Computed values

BSi$_2$As [I-42d], (001) biaxial strain, ε = +1.5% / r²SCAN (remark: without LO-TO splitting) / top zone-centre optical mode 734 cm-1
hafnium germanide (Hf$_2$Ge) [I4/mcm], (001) biaxial strain, ε = -3% / PET-OMat-S (machine-learned potential) / mean atomic volume 19 Å³/atom